Computed values

formula  symmetry  case  method  remark  highest Γ-point phonon frequency [cm-1]
Rh2In3  P-3m1  at 16 GPa  PET-OMat-S (machine-learned potential)  without LO-TO splitting  240
InAlPBi  #115  -  SG4  without LO-TO splitting  350
ScCuSn  #186  -  r2SCAN  without LO-TO splitting  252
SrBrI  #12  -  rVV10  without LO-TO splitting  152
CsZn2GaSe4  I222  -  r²SCAN+D3(BJ)-ATM  without LO-TO splitting  341
KRbNaBiF6  #216  -  HSE06  without LO-TO splitting  480
NiSnGe  #216  -  optPBE-vdW  without LO-TO splitting  170
LaAg  #221  in the LaIn lattice  BEEF-vdW  without LO-TO splitting  80
B19 MoRh  -  shear strain of +3% between the [100] and [001] directions  PBEsol  without LO-TO splitting  232
AlSeH  #1  -  rVV10  doubtful: the differences between the cells may be largely numerical noise or rounding; without LO-TO splitting  4273
Hf2SbS  #160  -  PBEsol  without LO-TO splitting  346
TiGeO4  #119  -1.2% (001) biaxial strain  PBEsol  without LO-TO splitting  775
W3Zn2CdIn6  #69  -  PBEsol  without LO-TO splitting  211
Hf2TiS2Se4  P3m1  -1.5% biaxial strain in the (0001) plane  rVV10  without LO-TO splitting  320
La6Al2O  #225  +0.75% strain applied along the [110] axis  r2SCAN  without LO-TO splitting  275
Ga2AlB2As5  #8  -  r2SCAN  without LO-TO splitting  602